Within HSE, a (100)-oriented tetragonal Y2Pd2Al surface (P4/mbm) (11.1 Å film) is found to have a calculated band gap of 0.00 eV. Within HSE, the (001) surface of ZrNiSi2 (Cmcm) (3.8 Å film) is found to have a calculated band gap of 0.00 eV. Within GGA-PBEsol, a (001)-oriented monoclinic AuAgSn2 surface (P2_1/m) (7.0 Å film) is found to have a calculated band gap of 0.00 eV. a (101)-oriented tetragonal CsRu2As2 surface (I4/mmm) (7.7 Å film) was studied in HSE, where its calculated band gap equals 0.00 eV. tetragonal ordered Ta0.5Nb0.5Ru (P4/mmm) was studied in optB88-vdW, where its calculated band gap equals 0.00 eV. Within DFT-LDA, orthorhombic Zr2Co3Si4 (Cmce) is found to have a calculated band gap of 0.00 eV. Within HSE, a (100)-oriented tetragonal Pd7SnGe2 surface (I4/mmm) (6.0 Å film) is found to have a calculated band gap of 0.00 eV. Within HSE03, orthorhombic UWB4 (Cmmm) is found to have a calculated band gap of 0.00 eV. Within HSE, a (100)-oriented tetragonal Ir8Pt surface (I4/mmm) (8.1 Å film) is found to have a calculated band gap of 0.00 eV. Within HSE, the (100) surface of Sr2In3 (Fdd2) (8.5 Å film) is found to have a calculated band gap of 0.00 eV. a (101)-oriented tetragonal YHfNi surface (P4/nmm) (14.6 Å film) was studied in HSE12, where its calculated band gap equals 0.00 eV. Within r²SCAN, the (110) surface of MgFeIr2 (Fm-3m) (8.5 Å film) is found to have a calculated band gap of 0.00 eV.